Simulation summary

crystal	space group	case	theory	remark	slope of the formation energy with tensile biaxial strain in the (001) plane (charge -1, Fermi level at the valence band top) [meV/%]	slope of the formation energy with tensile strain under uniaxial stress along [100] (charge -1, Fermi level at the valence band top, minimum over orientations) [meV/%]	slope of the formation energy with tensile strain under uniaxial stress along [100] (charge -1, Fermi level at the valence band top, maximum over orientations) [meV/%]
alpha-quartz SiO2	P3221	Hf on Si's site next to Mg on Si's site, in its lowest form at each charge	HSE	the supercell may bias an open shell's anisotropy; depends on the cell's size; not checked against measurements	-174	-124	-57